| Formula | Space group | Functional | Volume correction ΔV/V from AFQMC [%] |
|---|---|---|---|
| Rb<sub>2</sub>LiAlF<sub>6</sub> | Fm-3m, no. 225 | AFQMC on the volume (against r2SCAN) | -1.5 |
| alpha-ZnSO<sub>4</sub> | - | AFQMC on the volume (against r2SCAN) | 0.0 |
| YAlCO | P6<sub>3</sub>mc, no. 186 | AFQMC on the volume (against r2SCAN) | 0.1 |
| NaSrAs | P-62m, no. 189 | AFQMC on the volume (against r2SCAN+rVV10) | 0.7 |